Simulation summary

Formula; Method; Zero-field splitting D [MHz]; Rhombic splitting E [MHz]; Contact coupling a of ¹³C at C1 [MHz]; Dipolar coupling b of ¹³C at C1 [MHz]
3C-SiC:ClV⁺ with side Sn, back Sn and strain (%) = (−0.8, +2, 0); PBE (216 sites); 917.9; 16.0; 96.0; 18.6